Calculated properties

formula, space group, experiment, method, remark, highest zone-center phonon frequency [cm⁻¹]
cubic SnTe, -, "zone-centre TO phonon 3.2 meV, or 25.8 cm⁻¹ (rock salt, 4 K)", PBEsol, without LO-TO splitting, 35
ZrTiPd₂Sn₂, P4̄m2, -, r2SCAN, without LO-TO splitting, 225